DFT results

Compound  Space group  Case  Functional  Remark  Result
YVS$_{4}$  P$\bar{1}$  -  hybrid DFT (HSE06)  -  calculated monolayer bandgap E$_{g}$ 2.34 eV
La$_{3}$SbS$_{6}$  Cmc2$_{1}$  magnesium replacing lanthanum (Mg$_{La}$), site 8b at 0.19 0.4 0.08  r²SCAN+rVV10 with HSE06 band edges  further charges may be stable  number of unpaired electrons in the 0 charge state 1; number of unpaired electrons in the -1 charge state 0.00
Ta$_{7}$Mo(112)  C2/m  top layer Ta$_{7}$Mo, then Ta$_{7}$Mo  DFT (r2SCAN)  -  tensile surface stress τ averaged over in-plane directions 2.8 N/m
C$_{18}$H$_{6}$F$_{6}$N$_{2}$O$_{4}$  P2$_{1}$/c  vacant nitrogen site (Va$_{N}$)  r²SCAN+rVV10 with HSE06 band edges  -  charge-state transition level (0/+) referenced to the VBM 0.26 eV; donor ionization energy (0/+) 3.13 eV; acceptor ionization energy (−/0) 2.56 eV; charge-state transition level (−/0) under the CBM 0.83 eV